DFT results

[AM05] CsTlPb2F6 [R3], neutral lead vacancy (V_Pb) (site 1 of 2), 30-atom cell, μ_i = μ_i(pure element): formation energy = 4.18 eV
[PBEsol] HfTiTa2Si8 [Pm], neutral Ta vacancy (site 1 of 2), 24-atom cell, from the pure elements (remark: doubtful: it includes the strain energy of another functional's geometry): formation energy = 1.37 eV